Task: estimate the r²SCAN result for a Zn atom (bonded to 4 O; 3.71 Å from the defect) at interstitial H (charge -1; as a hydroxyl; nearest metals Zn at 2.1 Å, Ga at 2.4 Å, In at 2.5 Å, Zn at 2.6 Å and Zn at 2.7 Å) in amorphous InGaZnO4 (remark: not checked against measurements; a learned potential made the glass; metals trap two of the electrons, and in HSE06 such forms are almost never as stable as charge +1; includes a lasting rearrangement of the glass; without the cell's charged background, about 0.2 eV higher per unit of positive charge; with the core hole its sign may differ).
Answer: initial-state zinc 1s core-electron binding energy minus its mean value in the film without defects 0.64 eV and initial-state Zn 1s core-level binding energy shift relative to the same atom in the defect-free structure 0.80 eV